Calculated properties

Q: What does HSE give for the (100) face of Ga2HfZr2 [P4/mbm] (3.6 Å thick)?
A: The work function is 3.76 eV.

Task: estimate the r²SCAN result for BiO12Sc6 [R-3].
Answer: a-axis lattice constant 9.409 Å and c 8.755 Å

Q: What does OFR2 give for mercury replacing aluminum (Hg_Al) (site 3 of 3) in Al6Ru [Cmcm] (1 out of 24)?
A: The electronic density of states near the Fermi level (within about 0.4 eV) is 0.273 states/eV per atom.

Q: What does r²SCAN give for the (001) surface of Ni3In4 [C2/m] (4.9 Å film) (remark: doubtful: the average over energy may be far from the value at the Fermi level itself, and can even change the other way)?
A: The electronic density of states near the Fermi level (within about 0.2 eV) is 0.584 states/eV per atom.

Q: What does r2SCAN+D3(BJ) give for a two-dimensional crystal of MoNbS3Se [Pm] (2 layers thick) (remark: doubtful)?
A: The work function is 6.00 eV.

Task: estimate the r²SCAN result for boron replacing carbon (B_C) (site 5 of 6) in C6Si3Ta2Ti [P3m1] (1 out of 18).
Answer: substitution energy 1.41 eV

Q: What does BEEF-vdW give for indium replacing germanium (In_Ge) in Ge2Hf2Pd [P4/mbm] (1 out of 12) (remark: doubtful: it includes the strain energy of another functional's geometry)?
A: The substitution energy is 1.61 eV.

Q: What does r2SCAN+SOC give for palladium replacing platinum (Pd_Pt) (next to 6 Mg and 3 Sc) in MgPtSc [P31m] (1 out of 18) (remark: doubtful: it includes the strain energy of another functional's geometry)?
A: The substitution energy is 0.89 eV.